Simulation summary

K4SnPbSe2Te2 (Pm); rev-vdW-DF2 (remark: doubtful: it includes the strain energy of another functional's geometry); formation energy -0.83 eV per atom
Y3CoAl3Si2 (P-62m); LDA; calculated band gap 0.00 eV
K4SeS5 (Cm); r2SCAN; volume 27.7 Å³ per atom
scandium(III) sulfide (C2/m), -2.25% [010] uniaxial strain; PBEsol (remark: without LO-TO splitting); highest zone-center phonon 377 cm⁻¹
Ba2LuBiO6 (Fm-3m); r2SCAN; density 8.069 g/cm³; mean distance to the nearest neighbour 2.286 Å; lattice constant a 8.532 Å; mean distance from the Bi site to its 6 nearest neighbours 2.093 Å
CdHg3Te2Se2 (C2); r2SCAN; mean distance from Se to its 4 nearest neighbours 2.688 Å; mean distance from Te to its 4 nearest neighbours 2.832 Å
FeCoAl2 (Fm-3m), at 10 GPa; r2SCAN; volume 10.8 Å³ per atom
K2ZnSnBi2 (P3m1); PBEsol; volume 37.4 Å³ per atom
MgPd5 (Cmmm), pressurized to 1.5 GPa; HSE06; volume 15.0 Å³ per atom
Ti4AuAg (P4/mmm); PBEsol (remark: without LO-TO splitting); highest zone-center phonon 302 cm⁻¹
InAl4N5 (Imm2); PET-OMat-S (machine-learned potential); lowest optical phonon at the zone centre (negative if imaginary) 126.7 cm⁻¹; mean lattice thermal conductivity at 300 K 64.93 W/(m K); mean lattice thermal conductivity at 300 K with a single isotope of each element 65.17 W/(m K)
BaAuSn (Imm2); MS1 (remark: doubtful: it includes the strain energy of another functional's geometry); formation energy -0.82 eV per atom
Sb2S2Te (R3m); r2SCAN+rVV10; lowest optical phonon at the zone centre (negative if imaginary) 35.12 cm⁻¹
MgCuIn (I4mm); PBEsol (remark: without LO-TO splitting); highest zone-center phonon 286 cm⁻¹
CrPb2 (P6422); LAK; magnetic moment 1.39 μB per atom
V3In (Pm-3n); r2SCAN; lowest optical phonon at the zone centre (negative if imaginary) 74.03 cm⁻¹
LaY2TiO (P4/mmm); SCAN; formation energy -1.15 eV per atom
Ba3SrNb2O9 (P-3m1), under biaxial strain of +2.4% in the (0001) plane; MS-PBEl; calculated band gap 3.08 eV
BaMgOS (P63mc); r2SCAN+D3(BJ)-ATM; static dielectric constant 9.1
VW (Fd-3m); r2SCAN; volume 14.6 Å³ per atom
SnGeO4 (I-4m2), -1% biaxial strain in the (001) plane; r2SCAN; volume 11.9 Å³ per atom
CaRuO4 (I41/a), under biaxial strain of +0.5% in the (001) plane; optB88-vdW; largest spin moment on one atom 0.963 μB
Sc2GeSe4 (R-3m); PET-OMat-S+D3(BJ) (machine-learned potential); lowest optical phonon at the zone centre (negative if imaginary) 19.44 cm⁻¹
TiAgSn (P63/mmc); MACE-MPA-0 (machine-learned potential); formation energy -0.06 eV per atom